With DFT-r2SCAN, we obtain for orthorhombic Ga4AlInN6 in No. 65 a mean atomic volume of 9.8 Å³ per atom.

Calculations on TiTaV2O6 in R3 with MACE-MPA-0 (machine-learned potential) yield a mean atomic volume of 11.3 Å³ per atom.

With DFT-PBEsol, we obtain for orthorhombic TaMoB in No. 63 a mean atomic volume of 12.6 Å³ per atom.

Calculations on triclinic Cs4Se2TeS3 in No. 1 (75% unlike-species pairs, P1 ordering) with DFT-r2SCAN yield a mean atomic volume of 38.5 Å³ per atom.